Simulation summary

Bi₂InAlSc₈N₄ (#44) by HSE (remark: doubtful: it includes the strain energy of another functional's geometry) => ΔE_mix vs. P6̄m2 Sc₄InBiN₂ and P6̄m2 Sc₄AlBiN₂ 1.038 meV atom⁻¹
vanadium dioxide (VO₂) (#87), (101) face, d_slab = 8.1 Å by HSE (remark: doubtful: it includes the strain energy of another functional's geometry) => E_surf 0.6 J/m^2
wurtzite-derived cadmium germanium nitride (010), d_slab = 10.3 Å by HSEsol+SOC => calculated min. direct gap 2.254 eV
scandium bismuth sulfide ScBiS₃ (#11) by GGA-PBEsol => ΔH_f -1.2 eV atom⁻¹
CuSn₂ intermetallic (#62), (100) face, d_slab = 5.3 Å by GGA-PBEsol (remark: doubtful) => work function Φ 4.1 eV
VMo intermetallic (#129), (110) face, d_slab = 10.8 Å by r2SCAN+D3(BJ)+SOC => N(E) within ~0.2 eV of E_F 0.866 states/eV per atom
SnCd₂GeAs₄ (#111) by r²SCAN => N(E) within ~0.4 eV of E_F 0.148 states/eV per atom, ΔE_mix vs. P4̄m2 CdGeAs₂ and P4̄m2 CdSnAs₂ 2.164 meV atom⁻¹
LiMgPdSn intermetallic (#216), (110) face, d_slab = 9.1 Å by r²SCAN => work function Φ 3.6 eV
Pb₄GeTe₅ (#12), neutral vacancy on the Pb sublattice (site 2 of 2), 30 atoms per supercell, pure elements as reference by HSE (remark: doubtful: it includes the strain energy of another functional's geometry) => E_form 2.1 eV
HfZr₃Pt₄Pd₈ intermetallic (#139) by GGA-PBEsol => V/N 16 Å³/atom
PdAu₈ intermetallic, (110)-oriented film, around 12 Å thick, {100} surface in the parent cubic setting, substitutional Pt on the outermost Au sites by SOGGA => work function Φ 5.8 eV
Nb12MoW3 (I4/mmm) by r²SCAN => V/N 17 Å³/atom